{"formula": "TaC", "sg": "Fm-3m", "case": "I trapped at a vacancy of Ta, I next to 6 C", "xc": "PBEsol on rescaled r2SCAN geometries", "remark": "not checked against measurements; the small cell strains the interstitial, raising its energy", "binding energy of interstitial I to the vacancy (positive if they attract, without zero-point energy) [eV]": 8.57, "binding energy of interstitial I to the vacancy (positive if they attract, with zero-point energy from r2SCAN) [eV]": 8.58}
{"formula": "Cu2O", "sg": "Pn-3m", "case": "Mg on Cu's site next to a vacancy of O, charge -1, atom: Mg with 4 O at 1.90 to 2.06 Å, part of the defect", "xc": "r2SCAN meta-GGA", "Bader charge of Mg (ground state) [e]": 1.66}
{"formula": "amorphous SiO2 with 4.1 F per nm²", "case": "etch step (*O)SiF3 + CHF3(g) → *OCHF2 + SiF4(g) (CHF3 breaking the last Si-O back bond; once the site has reacted with 2 HF), at the Si that starts bonded to F at 1.56, F at 1.57, F at 1.57 and O at 1.60 Å, whose 1.60 Å bond breaks, 1.45 nm² cell", "xc": "r2SCAN+rVV10", "remark": "one patch of a glass that a learned potential made; one site of one small amorphous model; the surface is metastable, as it has a lower form", "zero-point correction to the activation barrier (from the adsorbed state) [eV]": -0.03, "zero-point correction to the transition-state energy (relative to the separated reactants) [eV]": -0.02, "zero-point correction to the adsorption energy before reaction [eV]": 0.02, "zero-point correction to the reaction energy (from the separated reactants to the separated products) [eV]": 0.00}
{"formula": "additional B atom in a-Ru50Ta50", "case": "in one cell, at the highest saddle of the easiest endless path, with nearby atoms Ru 2.05, Ru 2.07, Ta 2.21, Ta 2.22, Ru 2.50, Ta 2.51, Ta 2.70 Å away", "xc": "r2SCAN meta-GGA", "remark": "a learned potential made the glass", "Bader charge of B [e]": -0.69, "rough partial volume of B [Å³]": 7.5, "largest displacement of a host atom (one of Ta) [Å]": 0.88}
{"formula": "monolayer GaS on a polar monolayer of CuBiP2S6", "case": "√3×√3 on 1×1 cells, rotated by 30°, the polar layer strained to fit, the polar layer's dipole towards GaS, which lies on its side with the Cu", "xc": "optB86b-vdW", "remark": "not checked against measurements", "interlayer spacing between the facing atomic planes [Å]": 3.120, "electrostatic potential step (vacuum above minus below) [V]": 0.296}
{"formula": "interstitial O atom near the interface of HfO2 with GaN(0001)", "case": "0.3 Å into the GaN from interface 1, the Ga face, (0001), of GaN against HfO2, bonded to 1 Ga + 1 N at charge 0, bonded to 1 Ga + 2 Hf at charge -2", "xc": "HSE06 hybrid DFT", "remark": "one site in one model; the defect moves or rebonds away from this site; its depth differs with its charge", "net spin moment (charge state -1) [μB]": 1, "length of the O atom's shortest bond, to Ga (charge state -1) [Å]": 1.870, "intrinsic atomic orbital (IAO) charge of the O atom (charge state -1) [e]": -0.76, "largest Hirshfeld spin of one atom, on O (charge state -1) [μB]": 0.44}
{"formula": "amorphous In-Ga-Zn oxide (In:Ga:Zn = 3:1:1)", "case": "O atom (bonded to 2 In, 1 Ga and 1 Zn; 2.58 Å from the defect) at interstitial H (charge -1; as H on metal; nearest metals Zn at 1.6 Å, In at 1.9 Å, In at 2.3 Å, Zn at 3.0 Å and Zn at 3.5 Å)", "xc": "r2SCAN meta-GGA", "remark": "not checked against measurements; a learned potential made the glass; usually not the lowest form at this charge; without the cell's charged background, about 0.2 eV higher per unit of positive charge; with the core hole its sign may differ", "initial-state O 1s binding-energy shift (relative to its element's mean in the defect-free film) [eV]": 0.30, "initial-state O 1s binding-energy shift (relative to the same atom without the defect) [eV]": -0.34}
{"formula": "amorphous In-Zn oxide (In:Zn = 1:1)", "case": "In atom (bonded to 6 O at 2.11 to 2.34 Å), defect-free, quenched sample 5", "xc": "HSE06 on r2SCAN geometries", "remark": "such values missed their lab check, which had only other elements; a learned potential made the glass", "quadrupole coupling C_Q of ¹¹⁵In [MHz]": -88}